DFT results

| formula | experiment | theory | unit-cell parameter a [Å] |
|---|---|---|---|
| Heusler Ni2MnSn | a = 6.05 Å (L2_1 Heusler) | r2SCAN+rVV10 | 5.996 |